First-principles data

- gas-phase reaction [Mg(nPr)2]2 → 2 Mg(nPr)2: r2SCAN-D4//PBE0-D3(BJ) (remark: not checked against measurements) ΔH_298K of dissociation 128.3 kJ mol⁻¹
- gas-phase reaction [Sr(OtBu)2]2 → 2 Sr(OtBu)2: r2SCAN-D4//PBE0-D3(BJ) (remark: not checked against measurements) ΔH_298K of dissociation 258.3 kJ mol⁻¹
- the gas-phase reaction [Ag(iPr-amd)]2 → 2 Ag(iPr-amd), iPr-amd: N,N'-diisopropylacetamidinato: ωB97M-V//PBE0-D3(BJ) (remark: not checked against measurements) ΔH_298K of dissociation 292.3 kJ mol⁻¹, G(products) − G(reactants) at 298 K and 1 bar 220 kJ mol⁻¹, G(products) − G(reactants) at 500 K and 1 bar 171 kJ mol⁻¹, G(products) − G(reactants) at 700 K and 1 bar 122 kJ mol⁻¹
- gas-phase reaction [InMe2(OH)]2 → 2 InMe2(OH): ωB97M-V//PBE0-D3(BJ) (remark: not checked against measurements) ΔH_298K of dissociation 201.6 kJ mol⁻¹, G(products) − G(reactants) at 298 K and 1 bar 142 kJ mol⁻¹, G(products) − G(reactants) at 500 K and 1 bar 99 kJ mol⁻¹, G(products) − G(reactants) at 700 K and 1 bar 57 kJ mol⁻¹